Simulation summary

AsRhTi (10$\bar{1}$0) surface (P$\bar{6}$2m), 22.3 Å thick | DFT-r2SCAN | surface energy 1.99 J/m²